YMg3Bi3 (R3m)
functional: r2SCAN
magnetic moment: 0.0 μB/atom

LiLuMg2Si2 (P-3m1)
functional: r2SCAN
magnetic moment: 0.0 μB/atom

BiGaO3 (#6)
functional: r2SCAN
magnetic moment: 0.0 μB/atom

BaSrNb2O6 (#225)
functional: PBEsol
magnetic moment: 0.0 μB/atom

B2 OsAl
functional: r2SCAN
magnetic moment: 0.0 μB/atom

Na2AgBi (#160)
functional: r2SCAN
magnetic moment: 0.0 μB/atom

TiMoTe (#129)
functional: r2SCAN+D4
magnetic moment: 0.0 μB/atom

PbW2O7 (#42)
functional: r2SCAN
magnetic moment: 0.0 μB/atom

LiScB2C2 (#44)
functional: r2SCAN
magnetic moment: 0.0 μB/atom

BaH2SI2 (Pnma)
functional: r2SCAN+rVV10
magnetic moment: 0.0 μB/atom

ThCoH8 (#225)
functional: r2SCAN
magnetic moment: 0.0 μB/atom

Ag2HgTiS4 (#82)
functional: r2SCAN+rVV10
magnetic moment: 0.0 μB/atom

Y4BCF4 (#164)
functional: r2SCAN
magnetic moment: 0.0 μB/atom

PrPdZn4 (#187)
functional: r2SCAN
remark: 4f moments left out
magnetic moment: 0.0 μB/atom

HgZrO3 (#12)
functional: r2SCAN+D4
magnetic moment: 0.0 μB/atom

TlPt2S3 (#166)
functional: r2SCAN+rVV10
magnetic moment: 0.0 μB/atom

Th2Tc3Al (P63/mmc)
functional: r2SCAN
magnetic moment: 0.0 μB/atom

Li3Tl (#225)
functional: r2SCAN
magnetic moment: 0.0 μB/atom

Sc3Zr3OsBi2 (#189)
functional: r2SCAN
remark: the magnetic order is undecided
magnetic moment: 0.2 μB/atom

YNiAl4 (#63)
functional: LDA
magnetic moment: 0.0 μB/atom

Ba(N3)Cl (#11)
functional: r2SCAN
magnetic moment: 0.0 μB/atom

hexagonal HoInO3
functional: r2SCAN
remark: 4f moments left out
magnetic moment: 0.0 μB/atom

actinium oxychloride (#129)
functional: r2SCAN+rVV10
magnetic moment: 0.0 μB/atom

YAlC (Cmcm)
functional: r2SCAN
magnetic moment: 0.0 μB/atom

Na2Li2MgTl5 (#127)
functional: r2SCAN
magnetic moment: 0.0 μB/atom

ilmenite-type manganese metagermanate
functional: r2SCAN+U
magnetic moment: 0.0 μB/atom

ZnInGa2Sn (#107)
functional: r2SCAN
magnetic moment: 0.0 μB/atom

RbLiS (P4/nmm)
functional: r2SCAN
magnetic moment: 0.0 μB/atom

KGaSnO4 (#26)
functional: r2SCAN
magnetic moment: 0.0 μB/atom

Hf4SbTe3 (P-6m2)
functional: LDA
magnetic moment: 0.0 μB/atom

rubidium hexafluorostannate (#164)
functional: r2SCAN
magnetic moment: 0.0 μB/atom

Er2OS2 (#14)
functional: r2SCAN
remark: 4f moments left out
magnetic moment: 0.0 μB/atom